r2SCAN+rVV10 predicts that Zn2In2S5 (space group R3m) (at 300 K) has a median group velocity of heat-carrying phonons along the direction of lowest thermal conductivity of 2.0 km/s and a median lifetime of phonons carrying heat along the worst-conducting direction of 270 ps.
r2SCAN+rVV10 predicts that MnPS4 (space group C2/m) (at 600 K) has a median group velocity of heat-carrying phonons along the direction of lowest thermal conductivity of 1.7 km/s and a median lifetime of phonons carrying heat along the worst-conducting direction of 31 ps.